Computed values

Formula; Space group; Case; Functional; Remark; Result
orthorhombic Ru2Si3; -; Al incorporated on the Si sublattice, Wyckoff position 8d at (0.18, 0.06, 0.59); HSE06; -; "transition level above valence band (0/-1) 0.00 eV; transition level below conduction band (0/-1) 1.09 eV"
m-HfO2; -; interstitial N; r²SCAN; "N_i(-3) can rearrange into a lower defect; the host may rearrange around N_i(-3); N_i can rearrange into a lower defect"; transition level above valence band (-1/-3) 2.92 eV
TlNdS2; R-3m; S vacancy; r2SCAN+rVV10 with HSE06 band edges; 4f levels left out; "transition level above valence band (+2/+1) 0.95 eV; transition level below conduction band (+2/+1) 1.21 eV; transition level above valence band (+1/0) 1.34 eV; transition level below conduction band (+1/0) 0.82 eV"
BaZrB2O6; No. 148; Si incorporated on the B sublattice; DD-RSH-CAM; -; "transition level above valence band (+1/0) 5.03 eV; transition level below conduction band (+1/0) 3.14 eV; transition level above valence band (0/-1) 5.64 eV; transition level below conduction band (0/-1) 2.53 eV"
corundum (Al2O3); -; Ti incorporated on the Al sublattice; HSE06; -; "transition level above valence band (+1/0) 4.02 eV; transition level below conduction band (+1/0) 4.07 eV; transition level above valence band (0/-1) 6.20 eV; transition level below conduction band (0/-1) 1.90 eV"
BiSrSe2F; No. 129; missing Se atom, direct coordinates 0.25 0.25 0.81, Wyckoff symbol 2c; r2SCAN+rVV10 with HSE06 band edges; "further charges may be stable; By its imaginary polar vibration the perfect crystal would distort at 0 K, and these numbers are for the undistorted form"; "transition level above valence band (+2/+1) 1.00 eV; transition level below conduction band (+2/+1) 0.00 eV; transition level above valence band (+1/0) 1.00 eV; transition level below conduction band (+1/0) 0.00 eV"
Cu2CdGeTeSe3; Cm; Sb on Ge's site; r2SCAN+rVV10 with HSE06 band edges; -; "transition level above valence band (+1/0) 0.58 eV; transition level below conduction band (+1/0) 0.22 eV"
Zn2CdTe3; No. 9; N incorporated on the Te sublattice, 4a position with (x, y, z) = (0.11, 0.42, 0.37); r2SCAN+rVV10 with HSE06 band edges; -; "transition level above valence band (0/-1) 0.06 eV; transition level below conduction band (0/-1) 1.96 eV"